## SrMgZnSi2 (I-4)
MS2 results
remark: doubtful: it includes the strain energy of another functional's geometry
E_f: -0.27 eV per atom

## In₂O₂Te (I4/mmm)
SevenNet-0 (machine-learned potential) results
E_f: -1.04 eV per atom

## In₃SiY₃ (Imm2)
mBEEF results
remark: doubtful: it includes the strain energy of another functional's geometry
E_f: -0.56 eV per atom

## Sn2Ta2Se7Te (Pm)
r²SCAN+D3(BJ) results
E_f: -0.56 eV per atom

## SrAgZn (P-62m)
PBEsol results
E_f: -0.19 eV per atom

## Al₄CoPtRu₂ (P4mm)
SevenNet-0 (machine-learned potential) results
E_f: -0.81 eV per atom

## Ca3GeO5 (P-43m)
HSE06 results
E_f: -2.64 eV per atom

## AlCdCuS₃ (Cm)
PBEsol results
E_f: -0.74 eV per atom

## SnSTe (P3m1)
r²SCAN+rVV10 results
E_f: -0.28 eV per atom

## In4SnC2Te (P-6m2)
PET-MAD-S 1.6 (machine-learned potential) results
E_f: 0.61 eV per atom

## Ba₅Mg (Cmmm)
PBEsol results
E_f: 0.03 eV per atom

## La₃Pb₄ (Immm)
r²SCAN results
E_f: -0.65 eV per atom
experiment: La3Pb4 (phase not stated): formation enthalpy -448.1 kJ/mol (direct isoperibol calorimetry)

## FePtTi₂ (P4/mmm)
WC results
E_f: -0.65 eV per atom

## LuO₆Sc₂Y (P3̄m1)
r²SCAN results
E_f: -3.86 eV per atom

## GeWZr (I4/mmm)
BEEF-vdW results
remark: doubtful: it includes the strain energy of another functional's geometry
E_f: -0.43 eV per atom

## PtS₃SeTa (P3m1)
rVV10 results
E_f: -0.69 eV per atom

## Ca5Au4Pb (P4/mmm)
MS-B86bl results
remark: doubtful: it includes the strain energy of another functional's geometry
E_f: -0.72 eV per atom

## Si₂Ta₂Ti (P4/mbm)
r²SCAN results
E_f: -0.72 eV per atom

## hexagonal GePd₂ (P6̄2m)
HSE06 results
E_f: -0.73 eV per atom

## MnFePtNi (P4mm)
PET-OMat-S (machine-learned potential) results
remark: not the ground state
E_f: -0.10 eV per atom

## CdLi₂O₄Pb (P2/m)
r²SCAN results
E_f: -1.50 eV per atom

## AlInS2 (R3m)
HSE06 results
E_f: -0.82 eV per atom

## Ca₂O₆RuY (C2/m)
r²SCAN results
remark: not the ground state
E_f: -2.74 eV per atom

## HfZrTaTe6 (Cm)
rVV10 results
E_f: -0.60 eV per atom